First-principles data

Calculations on 3C-gallium phosphide with PBEsol yield an average high-frequency dielectric constant of 10.77, an isotropically averaged refractive index n(λ → ∞) of 3.282 and a double refraction (n_e − n_o) of 0.000. When GaP (F-43m) is measured, the electronic permittivity is 9.11 (zincblende, 300 K, derived from refractive index data) and the refractive index is 3.37 (sphalerite).

With PBEsol, we obtain for In2AlPAs2 (space group I-4m2) (remark: doubtful) an average high-frequency dielectric constant of 12.69, a Tr(κ_L)/3 at 300 K of 19.94 W/(m·K), a κ_ph(300 K) perpendicular to the c axis of 22.59 W/(m·K), a c-axis lattice thermal conductivity at 300 K of 14.63 W/(m·K), an isotopically pure lattice thermal conductivity κ_pure at 300 K, averaged over x, y and z of 19.99 W/(m·K) and an isotropically averaged refractive index n(λ → ∞) of 3.562.